Simulation summary

With PBE0-D3(BJ)//ωB97X-D3(BJ), we obtain for the gas-phase ion-pair formation e⁻ + Mo(C2Me2)(CO)5 → Mo(CO)5⁻ + MeC≡CMe⁺ + e⁻ (C2Me2: 2-butyne) (remark: not checked against measurements) a thermodynamic energy threshold E_thr at 0 K of 8.21 eV.

With r2SCAN+rVV10, we obtain for fluorinated anatase TiO2(101), with 5.2 terminal F and 5.2 bridging F per nm², after adsorbing 3.4 HF per nm² (1.16 nm² cell) (remark: a rebuilt layer, which a real surface needn't reach; from a provisional projection) an average H–O ICOHP of added H bonded to 1 O of -9.25 eV and a ⟨ICOBI⟩(H–O), added H, CN_O = 1 of 0.71.